First-principles data

Within optB88-vdW//rev-vdW-DF2, CH$_3$CH$_2$O(ads) → CH$_3$CHO(ads) + H(ads) on the Ru(0001) surface (remark: the same calculation in rev-vdW-DF2 missed its lab check) is found to have a forward barrier E$_a$,fwd, referenced to the adsorbed reactant of 0.82 eV.
Within r2SCAN+rVV10//rev-vdW-DF2, the loss of one H atom from adsorbed CH$_3$CCH$_2$ to the Al/Ir-terminated IrAl(110) surface, leaving CH$_2$CCH$_2$* and H* (remark: the same calculation in rev-vdW-DF2 missed its lab check) is found to have a forward barrier E$_a$,fwd, referenced to the adsorbed reactant of 0.69 eV.